Pt_Si-Sn_Si in Si (N↑ − N↓ equivalent to 1 μB at q = +1 and 0 μB at q = 0) was studied in r2SCAN meta-GGA (remark: the spin is unsure; such barriers missed their lab check, and real ones can be far lower), where its Eb (Marcus), electron capture, q = +1 equals 0.33 eV and its Marcus activation energy for hole capture by the defect in charge state 0 equals 0.02 eV.
Hg on Hf's site in monoclinic HfO2 (P21/c) (net spin 1 μB at charge -1 and 0 μB at charge -2) was studied in r2SCAN meta-GGA (remark: the host also self-traps holes; such barriers missed their lab check, and real ones can be far lower), where its Marcus activation energy for hole capture by the defect in charge state -2 equals 0.01 eV.
Cu_Si in 4H-SiC (at a hexagonal (h) Si lattice site, total spin moment 3 μB in the 0 charge state and 2 μB in the -1 charge state) was studied in r2SCAN meta-GGA (remark: such barriers missed their lab check, and real ones can be far lower), where its Eb (Marcus), electron capture, q = 0 equals 1.97 eV, its height of the crossing point above the initial-state minimum in the configuration coordinate diagram, hole capture at q = -1 equals 0.63 eV and its Marcus activation energy for hole capture by the defect in charge state -1 equals 0.53 eV.
Interstitial Fe in beta-Si3N4 (P63/m) (net spin 2 μB at charge 0 and 3 μB at charge -1, in a metastable form at charge 0) was studied in HISS (remark: a lower electronic state was found; such barriers missed their lab check, and real ones can be far lower), where its Marcus activation energy for hole capture by the defect in charge state -1 equals 1.32 eV.
V_Ga in Ga1 N1 (N↑ − N↓ equivalent to 3 μB at q = 0 and 2 μB at q = -1) was studied in HSE06 hybrid DFT (remark: the spin is unsure; the carrier changes its orbital on the way; such barriers missed their lab check, and real ones can be far lower), where its Eb (Marcus), electron capture, q = 0 equals 0.79 eV and its Marcus activation energy for hole capture by the defect in charge state -1 equals 0.40 eV.
B_Si in alpha-quartz SiO2 (M_tot = 2 μ_B at q = +1, M_tot = 1 μ_B at q = 0, metastable state at q = +1) was studied in r2SCAN meta-GGA (remark: the same atoms are lower as another defect; one charge would lose its carrier to a band; one vibration describes it poorly; from an extrapolated curve; such barriers missed their lab check, and real ones can be far lower), where its Marcus activation energy for hole capture by the defect in charge state 0 equals 0.20 eV.